Computed values

[HSE06 ΔSCF] Al2O3/Al0.25Ga0.75N(0001), O atom (bonded to 3 Al at 1.74 to 1.79 Å; 2.9 Å from the defect's centre; 1.2 Å into the amorphous Al2O3 from the interface at the N face (000-1) of Al0.25Ga0.75N) at an N dangling bond (backed by three Al) with S in place of the N (charge 0; 0.7 Å into the Al0.25Ga0.75N from the interface at the N face (000-1) of Al0.25Ga0.75N) in a stack (remark: atoms' shifts narrowly missed their lab check; one small model of the interface; the glass has partly ordered): O 1s CLS vs. the same atom with the defect absent = -0.19 eV